Calculated properties

thermal Ir ALD on Ir(100) with (EtCp)Ir(CHD) as the precursor and H2 as the co-reactant (doses: 10 Pa for 2 s then 100 Pa for 10 s, with 5 s purges, chd: 1,3-cyclohexadiene) was studied in a mean-field microkinetic model on r²SCAN+rVV10//rev-vdW-DF2 (worse than guessing on published processes) (remark: this model missed its lab check; the model has no sink for the precursor's carbon, so any that stays limits growth; no growth of Ir; that may be false, as this functional puts deposition too far uphill), where its net number of Ir atoms deposited per unit area per cycle at 100 °C equals 0.00 atoms/nm², its net number of Ir atoms deposited per unit area per cycle at 200 °C equals 0.00 atoms/nm² and its net number of Ir atoms deposited per unit area per cycle at 300 °C equals 0.0081 atoms/nm².